Calculated properties

Formula & Case & Method & Remark & E_pot relative to the resting slab plus the isolated projectile [eV] \\
\hline
HfO2(-111) (monoclinic, clean surface) & one impact of a neutral 25 eV Xe atom, impacting along the normal, in-plane distances 0.80 Å from O (1.2 Å below the top) and 1.59 Å from Hf (1.2 Å below the top), at 0 K, when the force on the projectile peaks & RPBE on r2SCAN geometries & not checked against measurements; one trajectory, not a mean & 13.04 \\
initially bare TiN(100), after 11.2 exchanges per nm² of N for 2 O & one impact of a neutral 25 eV Ar atom, incident along the normal, aimed at a point 0.1 Å from the highest Ti atom, on a line that passes 0.10 Å from Ti at the top and 1.69 Å from O 0.4 Å above the top, slab at 0 K, at the moment of the greatest force on the projectile & PBEsol on r2SCAN geometries & not checked against measurements; one trajectory, not a mean & 15.01 \\